First-principles data

Within GGA-PBEsol, NiPtHf2Si2 (11-20) (R3m, #160) (thickness t = 8.3 Å) is found to have a surface energy σ of 2.34 J m⁻².
A neutral Ni vacancy (VNi) in Zn5NiPd (P4/mmm, #123) (28-atom cell, μi = μi(pure element)) was studied in r2SCAN+rVV10, where its E_form equals 0.85 eV.
A neutral Al-on-Ga antisite defect (AlGa) in Al2GaScN4 (Cmmm, #65) (32-atom cell, μi = μi(pure element)) was studied in r²SCAN, where its E_form equals -2.70 eV.
Within MACE-MPA-0+D3(BJ) (machine-learned potential), SnTiSe4 (P2/c, #13) is found to have a K0 of 32 GPa.